Simulation summary

compound; symmetry; system; theory; remark; result; lab value
BeCu2F4; I-42m; -; DFT (r2SCAN); -; "threshold energy for strong absorption (10 per micrometer) 3.328 eV; power reflection coefficient at 589 nm 8.383 %; refractive index at 589 nm 1.804; extinction coefficient at 589 nm 0.120; refractive index at 193 nm 1.553; extinction coefficient at 193 nm 0.359"; -
lithium sulfide Li₂S; P6₃/mmc, hexagonal; -; DFT-PBEsol; -; "VRH shear modulus G 24.93 GPa; E_VRH 62.09 GPa; structural energy difference relative to the Fm-3m form 177.2 meV/atom; ν (Hill average) 0.245; polycrystalline longitudinal sound velocity 6.669 km s⁻¹"; -
ZrSeTe; I212121; +1% uniaxial strain along [010], other dimensions held; vdW-DF3-opt2; -; theoretical minimum direct energy gap 1.469 eV; -
ordered Sr₀.₂₅Ca₀.₇₅Cu; P3m1, trigonal; +2% uniaxial strain along [1-100]; hybrid DFT (HSE06); -; electronic DOS in a window of about ±0.2 eV centered on the Fermi energy 0.439 states/eV per atom; -
vanadium germanide V₈Ge; I4/mmm, tetragonal; on the lattice of Mn8Ge; BEEF-vdW; -; electronic DOS in a window of about ±0.2 eV centered on the Fermi energy 1.104 states/eV per atom; -
Yb₄Sb₂O; I4/mmm, tetragonal; on the lattice of Yb4As2O; DFT (r2SCAN); 4f levels left out; "hole effective mass mh* harmonically averaged over directions 0.260 m₀; median optical excitation energy 3.844 eV"; -
zinc oxide ZnO; -; +1.5% shear strain between [11-20] and [1-100]; DFT-PBEsol; -; "hole effective mass mh* harmonically averaged over directions 0.443 m₀; strain energy per atom 0.312 meV/atom; τ 0.574 GPa"; unstrained ZnO (wurtzite, P63mc): hole mass = 0.59 m_e
α-HgS; -; at 2 GPa; HSE06+D3; doubtful: two programs disagree under rev-vdW-DF2; "theoretical minimum direct energy gap 2.135 eV; hole effective mass mh* harmonically averaged over directions 0.971 m₀"; HgS (cinnabar (alpha), P3121) at ambient pressure: band gap = 2.1 eV (direct)
zirconium tungsten oxide ZrW₃O₈; Cm, monoclinic; -; DFT (r2SCAN); -; average volume per atom 12.9 Å^3/atom; -
silver thallium titanium sulfide Ag₃TlTiS₄; P-43m, cubic; -; hybrid DFT (HSE06); -; "ν (Hill average) 0.404; polycrystalline longitudinal sound velocity 2.953 km s⁻¹; polycrystalline transverse sound velocity 1.185 km s⁻¹; Debye temperature ΘD from the average sound velocity 134.1 K"; -
iron zinc gallium nitride Fe₄ZnGaN₂; P-6m2, hexagonal; -; r2SCAN+rVV10; -; average volume per atom 10.6 Å^3/atom; -
Ge4SnO5; I4; -; DFT (r2SCAN); -; ΔHf -0.91 eV atom⁻¹; -
Y-Cr-Pt compound YCrPt₆; P4/mmm, tetragonal; -; DFT (LDA); -; "elastic constant C13 191.3 GPa; elastic constant C33 334.4 GPa; elastic constant C44 108.2 GPa; highest spin magnetic moment among all atomic sites 2.439 μB; μ_orb of the most magnetic element 0.146 μB; ν (Hill average) 0.336"; -
MnCd₄S₄Se; I-4, tetragonal; spins alternating (110) planes; hybrid DFT (HSE06); -; theoretical energy gap 2.11 eV; -
ordered ScTe₀.₅S₀.₅; R3m, rhombohedral; -; PET-OMat-S (machine-learned potential); -; average volume per atom 21.3 Å^3/atom; -
Ba-Cu-Ag-In compound BaCuAg₂In; I4mm, tetragonal; -3% uniaxial strain along [001]; PET-OMat-S (machine-learned potential); -; average volume per atom 24.9 Å^3/atom; -